First-principles data

Task: estimate the r2SCAN result for SmCuGa3 (I4mm).
Answer: electrons per atom (filled shells, Sm 5d) 2.3, band centre from the Fermi level (filled shells, Sm 5d) -2.44 eV, electrons per atom (filled shells, Cu 3d) 9.7, band centre from the Fermi level (filled shells, Cu 3d) -3.72 eV, electrons per atom (filled shells, Ga 4s) 1.1 and band centre from the Fermi level (filled shells, Ga 4s) -6.71 eV